Simulation summary

| Crystal | Symmetry | Theory | Remark | Formation energy [eV atom⁻¹] | lab value |
|---|---|---|---|---|---|
| ZrTi2VSi4 | Pmm2, #25 | LAK | doubtful: it includes the strain energy of another functional's geometry | -0.4 | - |
| C40 NbSi2 | P6422 | PBE+rVV10L | - | -0.6 | formation enthalpy = -32.1 kcal/mol (298 K) |
| BiPd | Pm-3m, #221 | revPBE | doubtful: it includes the strain energy of another functional's geometry | -0.2 | - |
| HfSi3O8 | C222, #21 | r²SCAN | - | -2.9 | - |
| rutile (TiO2) | - | GGA-PBEsol | - | -3.2 | formation enthalpy = -945 kJ/mol (rutile, 298 K) |
| EuNi9Si4 | I4/mcm, #140 | PBE+U | - | -0.5 | - |
| CuIn | Pm-3m, #221 | LDA | doubtful: it includes the strain energy of another functional's geometry | 0.1 | - |
| La5AlO9 | P3m1 | GGA-PBE | - | -3.2 | - |